DFT results

With LDA, we obtain for Hf1 N2 O1 Zr1 (I4mm) a volume of 17.0 Å³ per atom.
Calculations on Co1 Hf2 (P-3m1) (using the Hf2Ru cell parameters) with SevenNet-l3i5 (machine-learned potential) yield a lowest optical phonon at the zone centre (negative if imaginary) of -59.17 cm⁻¹.
Calculations on TiPdPtTe3Se3 (R3) with r2SCAN+rVV10 (remark: doubtful: the gap is so narrow that the bands may be inverted) yield an electron effective mass of 0.88 electron masses.
With TASK, we obtain for L10 AuCu a density of states within about 0.2 eV of the Fermi level of 0.271 states/eV per atom and a mean Fermi velocity of 10.55 10⁵ m/s.